DFT results

Compound  System  Functional  Remark  Stable charge state with the Fermi level at the VBM of monolayer MoS2 [e]  Lowest-energy charge state when the Fermi level is at the conduction band edge of the MoS2 monolayer [e]
an S vacancy with added N near the interface of amorphous SiO2 on monolayer MoS2  1.5 Å into the monolayer MoS2 from interface 1  HISS  one site in one model; shallow levels aren't counted  0.00  -1